According to LDA, tetragonal CaYSe$_2$F (P4/nmm, no. 129) has a computed energy of the lowest unoccupied state relative to the highest occupied state of 0.000 eV.
According to PBEsol, a neutral vacant Al site (site 1 of 2) in monoclinic In$_2$GaAlSb$_4$ (Pm, no. 6) (32-atom simulation cell) has a computed energy of the lowest unoccupied state relative to the highest occupied state of 0.000 eV.
At the PBEsol+D3(BJ) level, a neutral vacant Sb site (site 2 of 3) in trigonal In$_2$PSb (P3m1, no. 156) (36-atom simulation cell) shows a computed energy of the lowest unoccupied state relative to the highest occupied state of 0.000 eV.
According to optB88-vdW, Sn substituting for Pb in beta-PbO2 (P42/mnm) (1 in 8) has a computed energy of the lowest unoccupied state relative to the highest occupied state of 0.000 eV.